According to LAK, zinc-blende GeC (No. 216) has a highest zone-centre vibration of the computed cell of 756.2 cm⁻¹. According to MACE-MPA-0 (machine-learned potential), In4As3P (P-43m) has a highest zone-centre vibration of the computed cell of 288.8 cm⁻¹ and an energy of mixing from InP and InAs in the F-43m structure of -0.410 meV/atom. At the PBE level, CuAu-ordered Ga2AsP shows a highest zone-centre vibration of the computed cell of 331.7 cm⁻¹ and an energy of mixing from GaP and GaAs in the F-43m structure of 9.404 meV/atom. According to PBEsol, AlInN2 (P-4m2) has a highest zone-centre vibration of the computed cell of 648.1 cm⁻¹ and an energy of mixing from AlN and InN in the F-43m structure of 52.99 meV/atom.